Task: estimate the ωB97M-V//r2SCAN+rVV10 result for the reaction Zr(CH3)4* → Zr vacancy + Zr(CH3)4(g) at a top Zr atom (originally bonded to 6 F) on ZrF4 (amorphous) (1.39 nm^2 surface supercell) (remark: not checked against measurements; one site of one small amorphous model).
Answer: desorption energy of the etch product 1.14 eV

Task: estimate the HSE06 hybrid DFT result for V_O + H near the interface of o-Hf0.5Zr0.5O2(100) on amorphous SiO2 (in orthorhombic Hf0.5Zr0.5O2, 3.0 Å from interface 1) (remark: one site in one model).
Answer: net spin moment (charge state -1) 0.00 μB, length of the H atom's shortest bond, to Zr (charge state -1) 1.896 Å and intrinsic atomic orbital (IAO) charge of the H atom (charge state -1) -0.23 e

Task: estimate the RPBE-D3//r2SCAN+rVV10 result for clean monoclinic ZrO2(-111) substrate after SiBr4 adsorption (coverage 0.75 per nm², reacted: split into SiBr3 (on O and Zr) and Br (on Zr), 1 Br-Si bond opened) (remark: not checked against measurements; other products may be lower).
Answer: reactive adsorption energy from the gas (negative if exothermic) -2.48 eV

Q: What does GGA-PBEsol give for anatase TiO2:Zn,W (1 Zn and 1 W at Ti sites, 16-formula-unit cell) (lowest arrangement found in the search, no applied stress, Pmm2, undistorted-anatase axes a ≤ b, single domain at 0 K, clamped lattice) (remark: the same calculation in r2SCAN+rVV10 missed its lab check)?
A: The permittivity between fields of ±1 MV/cm (along a) is 72.5, the polarization induced by 1 MV/cm (along a) is 6.33 μC/cm² and the energy density stored at 1 MV/cm (along a) is 2.94 J/cm³.

Q: What does HSE06 hybrid DFT give for lanthanum-site yttrium next to lanthanum-site yttrium in hexagonal lanthanum oxide (charge -1, spin 1/2, about C1 symmetry, nucleus: La with 7 O at 2.34 to 2.93 Å, 3.79 Å from the atom with the most spin) (remark: the defect's images may have set the spin's place)?
A: The net spin on the atom (in its Voronoi cell) is 0.089 electrons, the net s spin on the atom (in its PAW sphere) is 0.001 electrons, the net p spin on the atom (in its PAW sphere) is 0.003 electrons, the net d spin on the atom (in its PAW sphere) is 0.039 electrons and the net f spin on the atom (in its PAW sphere) is 0.010 electrons.

Task: estimate the optB88-vdW//rev-vdW-DF2 result for H atom transfer from adsorbed CH3CH2C to the Al-terminated Ni2Al3(10-11) surface, leaving CH3CHC* (remark: not checked against measurements).
Answer: reaction energy (each species adsorbed separately) 0.25 eV

Q: What does r2SCAN ΔSCF give for a Ga atom (with a share of the trapped electrons; neighbours O at 1.89, 1.90, 1.95 and 2.10 Å; nearest metal Ga at 2.38 Å; 1.45 Å from the defect) at an O vacancy with one H 3.9 Å away (charge -1; as H on metal; the missing O was bonded to 2 Ga and 2 Zn; the metals nearest to the vacant site are Ga at 1.4 Å, Ga at 1.7 Å, Ga at 2.1 Å, Ga at 3.0 Å and Ga at 3.6 Å) in amorphous Ga-Zn mixed oxide with a molar Ga-to-Zn ratio of 5:1 (remark: not checked against measurements; a learned potential made the glass; metals trap two of the electrons; without the cell's charged background, about 0.2 eV higher per unit of positive charge)?
A: The core-level Ga 2p binding-energy shift (relative to its element's mean in the defect-free film) is -0.84 eV.

Task: estimate the scalar-relativistic MP2 result for a free pair of neutral osmium and iridium atoms (lowest state found, referenced to the free atoms) (remark: not checked against measurements).
Answer: interaction energy (0.45 Å apart) 7681.6 eV, interaction energy (0.5 Å apart) 5381.4 eV and interaction energy (1 Å apart) 300.5 eV

Task: estimate the r2SCAN+rVV10//rev-vdW-DF2 result for SiH(CH3)3 on (CH3)3CN-precovered Mo(110) (2.9 (CH3)3CN/nm²) (cell cross-section 1.75 nm^2) (remark: the same calculation in rev-vdW-DF2 missed its lab check on clean surfaces; an adsorbed state may be short-lived; it may split as it lands; the clean surface's cell may differ in width).
Answer: change in adsorption energy from the clean surface (positive if weaker) 0.13 eV

Q: What does r2SCAN meta-GGA give for germanium-site yttrium next to oxygen-site fluorine in alpha-quartz germanium dioxide (#152) (charge 0, atom: Y with 3 O at 2.07 to 2.08 Å and 1 F at 2.21 Å, part of the defect)?
A: The Bader charge of Y (ground state) is 2.25 e.

Q: What does ωB97M-V/SMD//B3LYP-D4 with no outer waters give for the reaction [Zr(OH)2(H2O)6]²⁺ + C6H6O ⇌ [Zr(C6H5O)(OH)(H2O)6]²⁺ + H2O in aqueous solution (ligand, in any protonation state: phenolate) (remark: not checked against measurements, and ωB97M-V/SMD's mean absolute error on binding constants is 9.3 log units)?
A: The log10 of the equilibrium constant at 25 °C is 1.0 and the standard Gibbs energy of reaction at 25 °C is -6.0 kJ/mol.

Task: estimate the RPBE result for one Mg adatom at the A step of Co(0001), the step with a square microfacet (remark: the same calculation in r2SCAN+rVV10 missed its lab check on barriers).
Answer: hopping barrier on the upper terrace 0.020 eV, barrier for descending the step by a hop, from its upper edge 0.504 eV, Ehrlich-Schwoebel barrier by a hop (descent saddle less terrace saddle) 0.483 eV, barrier for descending the step by exchange, from its upper edge 0.822 eV and Ehrlich-Schwoebel barrier by exchange (descent saddle less terrace saddle) 0.802 eV